First-principles data

r²SCAN predicts that Y3ZrCu4 in P4/mmm has a magnetic moment of 0.04 μB/atom.

r²SCAN gives tetragonal CrFeNi6 in P4/mmm, no. 123 a magnetic moment of 1.21 μB/atom.

r²SCAN gives monoclinic Ti3Bi in P21/m, no. 11 a magnetic moment of 0.00 μB/atom.

r²SCAN predicts that NaAg2F4 in I41/amd has a magnetic moment of 0.14 μB/atom.

r2SCAN+U predicts that monoclinic Mg2FeTaO6 in P21/m, no. 11 has a magnetic moment of 0.00 μB/atom.

r2SCAN+rVV10 gives KTlReCl6 in P-31c a magnetic moment of 0.00 μB/atom.

r2SCAN+U+rVV10 predicts that monoclinic Li3MoBr8 in P2, no. 3 has a magnetic moment of 0.09 μB/atom.

r²SCAN gives VCoNi14 in Amm2 a magnetic moment of 0.58 μB/atom.

r2SCAN+U predicts that LiCu2F5 in Cmcm has a magnetic moment of 0.00 μB/atom.

r2SCAN+U predicts that monoclinic Fr3NpCl6 in C2/m, no. 12 has a magnetic moment of 0.40 μB/atom.

r2SCAN+rVV10 predicts that triclinic C18H38FeN14Ni in P-1, no. 2 has a magnetic moment of 0.03 μB/atom.

r2SCAN+rVV10 gives tetragonal Fr2EuCl4 in I4/mmm, no. 139 a magnetic moment of 1.00 μB/atom.

r²SCAN gives monoclinic Ba4SnGe in C2/c, no. 15 a magnetic moment of 0.11 μB/atom.

r²SCAN gives Ca6PdZn2 in Immm a magnetic moment of 0.01 μB/atom.

r²SCAN gives rhombohedral LaTa2Co9 in R-3m, no. 166 a magnetic moment of 0.00 μB/atom.

r²SCAN predicts that tetragonal CaCrCuAs2 in I-4m2, no. 119 has a magnetic moment of 0.60 μB/atom.